First-principles data

Formula; Case; Method; Remark; Result
gallium(III) arsenide; Ir-for-Ga substitution (Ir_Ga), charge 0, spin 1, about Cs symmetry, nucleus: Ir with 4 As at 2.38 to 2.41 Å, part of the defect and with the most spin; DD-PBE0 on HSE06 geometries; "transition-metal guests' couplings missed their lab check; the ground state is unsure; the orbital term is left out, and may be large; the isotropic part lacks core polarization"; anisotropic ¹⁹³Ir hyperfine constant b (A∥ = a + 2b) -9.78 MHz
amorphous indium-zinc oxide (5:1 In:Zn); "In atom (with a share of the trapped electrons; neighbours O at 2.10, 2.17 and 2.24 Å; nearest metal In at 2.78 Å; 3.39 Å from the defect) at an O vacancy holding one H (charge -1; as H on metal; the missing O was bonded to 3 In; nearest metals In at 1.9 Å, In at 2.0 Å, In at 3.4 Å, In at 3.5 Å and Zn at 3.5 Å)"; r2SCAN meta-GGA; "not checked against measurements; a learned potential made the glass; it may ionize in a larger cell; metals trap two of the electrons, and in HSE06 such forms are almost never as stable as charge +1; without the cell's charged background, about 0.2 eV higher per unit of positive charge; with the core hole its sign may differ"; "In 1s binding energy shift in the initial-state approximation, relative to the In mean in the pristine film 0.38 eV; initial-state indium 1s core-electron binding energy minus that of the same atom without the defect 0.16 eV"
a single Al adatom on Mo(211); -; transition-state theory on r2SCAN+rVV10; "this method missed its lab check on barriers; the slab's magnetism may be an artefact"; "adatom hop rate per path along the easy diffusion direction at 25 °C 100000 s⁻¹; adatom hop rate per path along the easy diffusion direction at 100 °C 3.5e+06 s⁻¹; adatom hop rate per path along the easy diffusion direction at 250 °C 2e+08 s⁻¹; adatom hop rate per path along the easy diffusion direction at 400 °C 1.8e+09 s⁻¹"
adsorbate-free Ir(111); "band of the rock of CH3 bonded to N (mixed with the antisymmetric deformation of CH3 bonded to N; the highest in wavenumber of 3 such; 4 modes per cell) at the reacting site after the step Ti(NMe2)4 → Ti(NMe2)3* + NMe2*, computational cell 1.0 nm² in area"; r2SCAN+rVV10; "such values missed their lab check in r2SCAN+rVV10; the product may have lower forms"; "lowest harmonic frequency in the band 1191 cm^-1; ω_harm (highest mode of the band) 1266 cm^-1"
reaction NiCp(NO)* → Ni(NO)* + (Cp)* on Al/Ni-terminated NiAl(110) precovered with 3.0 (Cp) per nm²; slab area 1.64 × 10⁻¹⁴ cm² per cell; r2SCAN+rVV10//rev-vdW-DF2; "the same calculation in rev-vdW-DF2 missed its lab check on clean surfaces' barriers; a lower path may have been missed; only an estimate, as no saddle converged"; "activation energy from the adsorbed reactant 2.62 eV; transition-state energy relative to the gas-phase reactant 0.67 eV"
third intermediate (INT3) in the aqueous cleavage of the Si-O bond of SiF₃-OSi(OH)₃, a cluster model of SiO₂, by the HF₂⁻ anion; "6 further explicit waters, etchant at 1 mol/L, associative path; at this point: adduct"; B3LYP-D4/C-PCM; -; r(Si–O_leaving) 1.917 Å
the gas-phase dissociative electron attachment e⁻ + Ga(NH2)(NHtBu)2 → Ga(NH2)(NHtBu) + NHtBu⁻; -; r2SCAN-D4//ωB97X-D3(BJ); not checked against measurements; minimum energy thermochemically required for the reaction at 0 K 2.65 eV
H₃O⁺-mediated Si–O bond hydrolysis in Si(OSiH₃)(OH)₂–OSiH₃ (SiO₂ cluster model) in aqueous solution; 2 additional explicit H₂O, etchant at 1 mol L⁻¹, associative reaction path; ωB97M-V/C-PCM//B3LYP-D4; "this method missed its lab check; probably too high, as the hydronium must stay beside the bond"; "Gibbs free energy barrier at 25 °C (largest rise from the reactants or any preceding minimum) 81.6 kJ mol⁻¹; log10 k (Eyring, per bond, k in s⁻¹, 25 °C, 1 M etchant) -1.5"